With WC, we obtain for bismuth substituting for mercury (Bi_Hg) (site 1 of 4) in ordered HgSe0.75Te0.25 (space group P3m1) (substituted fraction x = 1/16) (remark: doubtful: it includes the strain energy of another functional's geometry) a substitution energy of 1.11 eV.